compound  symmetry  method  result
La3Hf2O4N3  Imm2  r²SCAN with spin–orbit coupling  hole-band spin splitting 0.00 meV; linear spin-splitting coefficient for holes 0.11 eV Å; spin-splitting energy ΔE (CB) 0.00 meV
AuScS2  P2/c  r²SCAN with spin–orbit coupling  hole-band spin splitting 0.00 meV; linear spin-splitting coefficient for holes 0.00 eV Å; spin-splitting energy ΔE (CB) 0.00 meV; coefficient α of the linear-in-k spin splitting in the conduction band 0.00 eV Å
GaAlS3  Cmc21  r²SCAN with spin–orbit coupling  hole-band spin splitting 3 meV; spin-splitting energy ΔE (CB) 0.00 meV
K3In2I5  C2/m  r²SCAN with spin–orbit coupling  hole-band spin splitting 0.00 meV; linear spin-splitting coefficient for holes 0.00 eV Å; spin-splitting energy ΔE (CB) 0.00 meV; coefficient α of the linear-in-k spin splitting in the conduction band 0.00 eV Å
Tl2SeBr2Cl4  I4/mmm  r²SCAN with spin–orbit coupling  hole-band spin splitting 0.00 meV; linear spin-splitting coefficient for holes 0.00 eV Å; spin-splitting energy ΔE (CB) 0.00 meV; coefficient α of the linear-in-k spin splitting in the conduction band 0.00 eV Å
C16H16CaO5S  Cmc21  r²SCAN with spin–orbit coupling  hole-band spin splitting 0.00 meV; spin-splitting energy ΔE (CB) 0.00 meV
RbTl5Cl6  C2/m  r²SCAN with spin–orbit coupling  hole-band spin splitting 0.00 meV; linear spin-splitting coefficient for holes 0.00 eV Å; spin-splitting energy ΔE (CB) 0.00 meV; coefficient α of the linear-in-k spin splitting in the conduction band 0.00 eV Å
K2MgGeSe4  I-42m  r²SCAN with spin–orbit coupling  hole-band spin splitting 0.00 meV; spin-splitting energy ΔE (CB) 0.00 meV
Li5PS4Cl2  Amm2  r²SCAN with spin–orbit coupling  hole-band spin splitting 0.00 meV; spin-splitting energy ΔE (CB) 0.00 meV
C6H4KN3O3S  P212121  r²SCAN with spin–orbit coupling  hole-band spin splitting 0.00 meV; spin-splitting energy ΔE (CB) 0.00 meV
layered hexagonal MgMoN2  -  r²SCAN with spin–orbit coupling  hole-band spin splitting 0.00 meV; linear spin-splitting coefficient for holes 0.00 eV Å; spin-splitting energy ΔE (CB) 0.00 meV; coefficient α of the linear-in-k spin splitting in the conduction band 0.00 eV Å
ZrO2  Pnma  r²SCAN with spin–orbit coupling  hole-band spin splitting 0.00 meV; linear spin-splitting coefficient for holes 0.00 eV Å; spin-splitting energy ΔE (CB) 0.00 meV; coefficient α of the linear-in-k spin splitting in the conduction band 0.00 eV Å